First-principles data

When Mg on Zn's site next to a vacancy of Zn in wurtzite ZnO (P63mc) (charge -1, spin 1/2, about Cs symmetry, nucleus: Zn with 4 O at 1.96 to 1.98 Å, 3.55 Å from the atom with the most spin) is calculated with DFT-HSE06 (remark: the isotropic part lacks core polarization), the ⁶⁷Zn isotropic hyperfine interaction A_iso is -1.75 MHz and the axial hyperfine parameter b(⁶⁷Zn) (where A∥ = a + 2b) is -0.10 MHz. We ran r²SCAN on HSE06 geometries on the Ga_Zn–Zn_Ga center in ZnGaInO₄ (P2/m, no. 10) (Ga and Zn ordered in rows, charge +1, spin 1/2, about C1 symmetry, nucleus: Zn with 4 O at 1.95 to 2.04 Å, 2.04 Å from the atom with the most spin) (remark: the isotropic part lacks core polarization) and found that its ⁶⁷Zn isotropic hyperfine interaction A_iso is -14.5 MHz and its axial hyperfine parameter b(⁶⁷Zn) (where A∥ = a + 2b) is -1.65 MHz.